Computed values

| Formula | Space group | Theory | Result |
|---|---|---|---|
| CuHg2GaSe4 (copper mercury gallium selenide) | I-4, #82 | r2SCAN+rVV10 | solar absorptance of an opaque sample 69 %; T_vis of a 10 nm film 47 %; spectral width of the indefinite-permittivity range 0.00 eV; average imaginary part of the interband relative permittivity (800–2500 nm) 3.5 |
| BiInS2 (bismuth indium sulfide) | R-3m, #166 | r2SCAN+rVV10 | solar absorptance of an opaque sample 48 %; T_vis of a 10 nm film 13 %; spectral width of the indefinite-permittivity range 0.00 eV; average imaginary part of the interband relative permittivity (800–2500 nm) 13 |
| weberite-type Ag2Te2O7 | - | r2SCAN meta-GGA | solar absorptance of an opaque sample 84 %; T_vis of a 10 nm film 82 %; spectral width of the indefinite-permittivity range 0.00 eV; average imaginary part of the interband relative permittivity (800–2500 nm) 3.5 |
| ZrTiSe4 (zirconium titanium selenide) | P2/m, #10 | r2SCAN+rVV10 | solar absorptance of an opaque sample 59 %; T_vis of a 10 nm film 44 %; spectral width of the indefinite-permittivity range 0.00 eV; average imaginary part of the interband relative permittivity (800–2500 nm) 8.9 |
| Sb2Se | P-3m1 | r2SCAN+rVV10 | solar absorptance of an opaque sample 43 %; T_vis of a 10 nm film 11 %; spectral width of the indefinite-permittivity range 0.00 eV; average imaginary part of the interband relative permittivity (800–2500 nm) 24 |
| intermetallic MoGa3 | C2/m, #12 | r2SCAN meta-GGA | solar absorptance of an opaque sample 48 %; T_vis of a 10 nm film 17 %; spectral width of the indefinite-permittivity range 0.00 eV; average imaginary part of the interband relative permittivity (800–2500 nm) 13 |
| CeCuAsH | P-3m1, #164 | r2SCAN meta-GGA | solar absorptance of an opaque sample 56 %; T_vis of a 10 nm film 24 %; spectral width of the indefinite-permittivity range 0.00 eV; average imaginary part of the interband relative permittivity (800–2500 nm) 8.4 |
| CrSnO4 (chromium tin oxide) | I-4m2, #119 | r2SCAN+U | solar absorptance of an opaque sample 79 %; T_vis of a 10 nm film 86 %; spectral width of the indefinite-permittivity range 0.00 eV; average imaginary part of the interband relative permittivity (800–2500 nm) 6.9 |
| intermetallic BaMn2Sn2 | I4/mmm, #139 | r2SCAN meta-GGA | solar absorptance of an opaque sample 53 %; T_vis of a 10 nm film 26 %; spectral width of the indefinite-permittivity range 0.00 eV; average imaginary part of the interband relative permittivity (800–2500 nm) 14 |
| chalcopyrite cadmium tin diarsenide | - | r2SCAN+rVV10 | solar absorptance of an opaque sample 62 %; T_vis of a 10 nm film 36 %; spectral width of the indefinite-permittivity range 0.00 eV; average imaginary part of the interband relative permittivity (800–2500 nm) 3.3 |
| α-plumbic oxide | - | r2SCAN meta-GGA | solar absorptance of an opaque sample 78 %; T_vis of a 10 nm film 70 %; spectral width of the indefinite-permittivity range 0.00 eV; average imaginary part of the interband relative permittivity (800–2500 nm) 2.4 |
| SrScAsH2 | Cmcm | r2SCAN meta-GGA | solar absorptance of an opaque sample 70 %; T_vis of a 10 nm film 48 %; spectral width of the indefinite-permittivity range 0.00 eV; average imaginary part of the interband relative permittivity (800–2500 nm) 3.9 |
| Sb2Te3 | Fdd2 | r2SCAN+rVV10 | solar absorptance of an opaque sample 37 %; T_vis of a 10 nm film 13 %; spectral width of the indefinite-permittivity range 0.00 eV; average imaginary part of the interband relative permittivity (800–2500 nm) 40 |
| NiGeSe | Pca2_1, #29 | r2SCAN meta-GGA | solar absorptance of an opaque sample 45 %; T_vis of a 10 nm film 13 %; spectral width of the indefinite-permittivity range 0.00 eV; average imaginary part of the interband relative permittivity (800–2500 nm) 17 |
| RhSb3 (rhodium triantimonide) | Im-3, #204 | r2SCAN meta-GGA | solar absorptance of an opaque sample 48 %; T_vis of a 10 nm film 13 %; average imaginary part of the interband relative permittivity (800–2500 nm) 4.5 |
| Ba2Sc2Ge2O | I4/mmm, #139 | r2SCAN+rVV10 | solar absorptance of an opaque sample 59 %; T_vis of a 10 nm film 37 %; spectral width of the indefinite-permittivity range 0.00 eV; average imaginary part of the interband relative permittivity (800–2500 nm) 15 |